According to r2SCAN, tetragonal Ti11Fe25Ge12 in P4/mmm (remark: the magnetic order is undecided) has a net magnetic moment of 0.09 μB per atom. At the r²SCAN+rVV10 level, triclinic Cd2In6Sn2AsP9 in P1 shows a lattice thermal conductivity in its best direction at 300 K by the Boltzmann equation in r2SCAN of 20.95 W/(m K). At the r²SCAN+rVV10 level, the (0001) surface plane of rhombohedral SiAsH in R3m shows a surface energy of 0.12 J/m². At the r²SCAN with the coupling to phonons level, Sc3Zr2Mo4C9 in R-3m (spin-orbit: if heavy) shows a Sommerfeld coefficient γ in r2SCAN, with any correction for spin-orbit coupling of 40.08 mJ/(mol K²).